At the PBEsol on HSE06 geometries level, Au on Si's site in beta-Si3N4 (space group P63/m) (charge 0, spin 1/2, about C1 symmetry, nucleus: N with 2 Si at 1.69 Å and 1 Au at 2.14 Å, with the most spin) (remark: the ground state is unsure) shows an isotropic ¹⁴N hyperfine coupling a of 30.0 MHz, an axial ¹⁴N hyperfine coupling b (A∥ = a + 2b) of 13.5 MHz, a quadrupole coupling eQVzz/h of ¹⁴N of 2.94 MHz and a net spin on the atom (in its Voronoi cell) of 0.272 electrons.